Task: estimate the PBEsol result for the (0 1 0) surface of ordered Cd0.25Zn0.75S0.75Se0.25 (space group No. 8) (7.8 Å film).
Answer: valence band maximum below the vacuum level 6.1 eV

Task: estimate the r2SCAN result for Nb6PdW (space group No. 139).
Answer: lattice parameter a 4.606 Å, lattice parameter c 13.08 Å, crystallographic density D_x 10.14 g/cm3, avg. NN distance r_NN 2.810 Å and smallest interatomic separation 2.810 Å

Task: estimate the PBEsol result for AlNi5 (space group No. 189).
Answer: near-Fermi-level density of states (DOS, window half-width ≈ 0.2 eV) 1.395 states/eV per atom, spin polarization ratio near the Fermi energy -37.00 %, G_VRH 82.96 GPa, Young's modulus (Voigt–Reuss–Hill average) 220.1 GPa, elastic tensor component C11 331.3 GPa and elastic tensor component C12 174.1 GPa

Q: What does HSE06 give for ordered Hf1.5Zr0.5BiAs (space group No. 156)?
A: The near-Fermi-level density of states (DOS, window half-width ≈ 0.4 eV) is 0.234 states/eV per atom.